Calculated properties

compound & case & functional & remark & isotropic ²⁹Si hyperfine coupling a [MHz] & axial ²⁹Si hyperfine coupling b (A∥ = a + 2b) [MHz] \\
\hline
Si & Nb interstitial (Nb$_{\mathrm{i}}$), charge 0, spin 1/2, about C3v symmetry, nucleus: Si with 4 Si at 2.31 to 2.35 Å, 4.84 Å from the atom with the most spin & DD-PBE0 on HSE06 geometries & sensitive to the k-mesh; the isotropic part lacks core polarization & -47.1 & -4.79 \\